Computed values

- amorphous ternary oxide containing indium and gallium in a mole ratio of 1 to 2, O atom (neighbours Ga at 1.78 Å (which has 4 O), In at 2.11 Å (5 O), In at 2.15 Å (6 O); 2.78 Å from the defect) at an O vacancy holding one H (charge +1; as H on metal; the missing O was bonded to 3 Ga; nearest metals Ga at 1.6 Å, Ga at 2.8 Å, Ga at 2.9 Å, In at 3.1 Å and Ga at 3.5 Å): DFT (r2SCAN) (remark: such values missed their lab check; a learned potential made the glass) ¹⁷O C_Q 4.79 MHz, quadrupole asymmetry parameter η 0.76
- monoclinic ZrO2 in P21/c, Mg on Zr's site next to Si on Zr's site, in its lowest form at each charge: DFT (r2SCAN) (remark: not checked against measurements) relaxation volume in charge state -2 with the Fermi level at the valence band maximum 3.8 Å3, ΔV_rel (q = -2, E_F = E_C) 3.6 Å3, formation energy shift per percent of tensile biaxial (001) strain, q = -2, at E_F = E_V 113 meV/%, linear coefficient of E_f(ε) for uniaxial stress in the [100] direction, ε > 0 in tension, charge state -2, ε_F at the VBM -48 meV/%
- monoclinic HfO2, Si-Si pair (Si_Hf–Si_Hf), overall spin moment 0 μB when the defect charge is -2, 1 μB when it is -3, metastable arrangement when it is -2: hybrid DFT (HSE06) (remark: a lower electronic state was found; one charge is never the lowest (negative U); the pair isn't bound at some charges; such values missed their lab check) Franck–Condon shift d_FC in charge state -2, from the geometry of charge state -3 2.11 eV
- the gas-phase reaction MoO2Br2 + Si(OH)3(Si(OH)3) → MoO2(Si(OH)3)Br + SiBr(OH)3, second reactant: a molecular model of an oxygen vacancy, which is an Si-Si bond; surface modeled: silica: ωB97X-D3(BJ) (remark: a species has a lower, rearranged form) newly formed Mo–Si bond distance in product 1 2.54 Å, Mayer bond index for the Mo-Si bond formed in the first product 0.88, Hirshfeld partial charge on the Mo atom of the first product 0.74 e
- amorphous ternary oxide containing indium and zinc in a mole ratio of 1 to 5, O atom (of those within 4 Å) whose 1s level changes most at an O vacancy holding one H (charge +1): DFT (r2SCAN) (remark: such values missed their lab check; a learned potential made the glass; some sites include a lasting rearrangement of the glass) mean magnitude of the ¹⁷O quadrupolar coupling constant C_Q over 19 sites 2.82 MHz, 19-site minimum of the magnitude of C_Q = eQV_zz/h for O-17 1.20 MHz, ¹⁷O NMR quadrupolar coupling magnitude abs(C_Q), highest of 19 sites 5.55 MHz, ¹⁷O C_Q magnitude std. dev. (1σ, 19 sites) 1.37 MHz, ¹⁷O NMR quadrupolar coupling magnitude abs(C_Q), averaged over the 4 sites with 2 O–In and 2 O–Zn bonds each 2.42 MHz, ¹⁷O NMR quadrupolar coupling magnitude abs(C_Q), averaged over the 5 sites with 1 O–In and 3 O–Zn bonds each 2.70 MHz
- Cr3Si in Pm-3n, #223, disorder due to antisite defects, S = 0.75, where S = 1 is full order and S = 0 a random alloy, magnetic moments started ferromagnetic: r2SCAN on PBEsol geometries (remark: this functional tends to overestimate metals' moments) Fermi-level DOS per atom 0.72 states/(eV atom), energy per atom relative to the perfect crystal 0.128 eV per atom
- Si0.5Ge0.5(100)-(2×1), with one H on each dimer atom, N atom (bonded to H, and to Si of the surface) of intact adsorbed NH, coverage 0.82 per nm²: r2SCAN on r2SCAN+rVV10 geometries (remark: one random arrangement of the alloy; at best metastable, as a reacted form is lower; a bond of the surface opens) Bader charge on N in the ground state -1.67 e, N Bader charge (core-hole state, incl. hole charge) -1.42 e, adsorbate Bader electron gain in the core-hole state (overstates charge transfer) 0.51
- amorphous 5:1:6 indium-gallium-zinc oxide, In atom (bonded to 4 O at 2.02 to 2.15 Å), defect-free, melt-quenched sample 7: LAK on r2SCAN geometries (remark: such values missed their lab check, which had only other elements; a learned potential made the glass) indium-115 quadrupolar coupling C_Q 266 MHz